## BaGeBr4 (space group P4/nmm, no. 129)
rev-vdW-DF2 results
average volume per atom: 31.6 Å³ per atom

## TiO2-II (space group Pbcn)
GGA-PBEsol results
remark: doubtful
electron band mass: 1.98 m₀
observed: TiO2 (anatase, I41/amd): electron mass 1 m_e (approximate)